1. decomposition Mo((CH3)3CN)2(N(CH3)2)2(a) → Mo((CH3)3CN)(N(CH3)2)2(a) + (CH3)3CN(a) on pre-covered Mo(110), 9.1 CO nm⁻², 1.75 nm² cell: rev-vdW-DF2 (remark: this method missed its lab check on clean surfaces' barriers; the barrier may be far too high, as the path may not begin at the reactant's lowest pose; the layer rearranges into a higher form than its reference, and a lower one may exist; only an estimate, as no saddle converged; it binds differently on the clean surface) energy of the transition state less that on the clean surface, both relative to the gas 6.15 eV
2. reaction Rh(EtCp)(cod)* → Rh(EtCp)* + cod* on Rh(211) precovered with 1.1 (EtCp) per nm², 1.78 nm² cell, cod: 1,5-cyclooctadiene: rev-vdW-DF2 (remark: this method missed its lab check on clean surfaces' barriers; the clean surface was searched harder than the layer; DFT didn't follow the whole path; the clean surface's value is doubtful) energy of the transition state less that on the clean surface, both relative to the gas 0.33 eV
3. reaction Ru(PhEt)(chd)* → Ru(chd)* + PhEt* on Ru(10-15) precovered with 5.9 CO per nm², 1.69 nm² cell, PhEt: ethylbenzene, chd: 1,3-cyclohexadiene: RPBE//rev-vdW-DF2 (remark: the clean surface's value is doubtful) energy of the transition state less that on the clean surface, both relative to the gas 2.91 eV